compound  symmetry  method  ΔH_f [eV atom⁻¹]
sodium tin molybdenum nitride (Na2SnMoN4)  I-4  r2SCAN  -0.34
ordered Ta0.5Nb0.5VCr  Imm2  PET-OMat-S (machine-learned potential)  -0.13